{"formula": "Ca4 Ge1 N4", "sg": "P2_1/c", "xc": "DFT (r2SCAN)", "density [g/cm³]": 3.47, "energy above competing phases [meV/atom]": -31, "cohesive energy [eV/atom]": 4.48}